Task: estimate the PBEsol+SOC result for tetragonal GaNi2Cr in No. 123.
Answer: electronic DOS in a window of about ±0.2 eV centered on the Fermi energy 0.733 states/eV per atom, max. atomic spin moment m_s 2.623 μ_B and largest orbital moment magnitude on any atom 0.026 μ_B

Q: What does LDA give for cubic AlTa in No. 221?
A: The electronic DOS in a window of about ±0.2 eV centered on the Fermi energy is 0.910 states/eV per atom.

Task: estimate the GGA-PBEsol result for CuMnS2 in P63/mmc (on the lattice of CuCoS2).
Answer: electronic DOS in a window of about ±0.2 eV centered on the Fermi energy 0.334 states/eV per atom, spin polarisation in the vicinity of the Fermi level -87.81 % and max. atomic spin moment m_s 1.959 μ_B

Task: estimate the rev-vdW-DF2 result for tetragonal AlCuNiMo in No. 99.
Answer: electronic DOS in a window of about ±0.2 eV centered on the Fermi energy 0.509 states/eV per atom and Fermi-surface average of v_F 4.645 10⁵ m/s

Q: What does GGA-PBEsol give for monoclinic MnRh3As4 in No. 6?
A: The electronic DOS in a window of about ±0.2 eV centered on the Fermi energy is 0.326 states/eV per atom, the spin polarisation in the vicinity of the Fermi level is 1.16 %, the arithmetic mean of the Voigt and Reuss shear moduli is 75.85 GPa, the isotropic Young's modulus in the Voigt–Reuss–Hill (VRH) scheme is 199.4 GPa, the max. atomic spin moment m_s is 0.933 μ_B and the Hill-averaged Poisson ratio is 0.315.

Q: What does MS2 give for cubic SnAg2Mn in No. 225?
A: The electronic DOS in a window of about ±0.2 eV centered on the Fermi energy is 0.270 states/eV per atom, the Fermi-surface average of v_F is 8.414 10⁵ m/s, the spin polarisation in the vicinity of the Fermi level is -24.04 % and the max. atomic spin moment m_s is 4.000 μ_B.

Task: estimate the r²SCAN result for tetragonal La2YbO4I in No. 123 (remark: doubtful: two programs disagree under PBEsol).
Answer: electronic DOS in a window of about ±0.2 eV centered on the Fermi energy 0.629 states/eV per atom

Task: estimate the GGA-PBEsol result for trigonal Y3PSb2 in No. 164 (+0.75% (0001) biaxial strain).
Answer: electronic DOS in a window of about ±0.2 eV centered on the Fermi energy 0.178 states/eV per atom, strain energy E_s 0.914 meV per atom and mean biaxial stress (tension positive) 0.783 GPa